Computed values

Formula, Space group, Case, Functional, Density of states within about 0.2 eV of the Fermi energy [states/eV per atom], E_strain [meV per atom], Mean in-plane stress σ_∥ (positive = tensile) [GPa]
TaZr2SiC4, P3m1, +3% biaxial (11-20) strain at constant perpendicular cell length, r2SCAN meta-GGA, 0.408, 30.43, 10.61